{"formula": "MgGe(SO4)3", "sg": "R3c", "xc": "r²SCAN", "maximum Pockels coefficient r_max [pm/V]": 0.66, "max. electro-optic FOM (n³r) [pm/V]": 2.65, "maximum electro-optic figure of merit n³r/ε (ε along the field) [pm/V]": 0.42}
{"formula": "tetragonal Na2SnF6", "sg": "P4_2/mnm, #136", "case": "T = 300 K", "xc": "r²SCAN", "κ_ph ∥ a [W/m-K]": 2.1, "lattice thermal conductivity along the b axis [W/m-K]": 2.1, "phonon thermal conductivity parallel to c [W/m-K]": 1.8}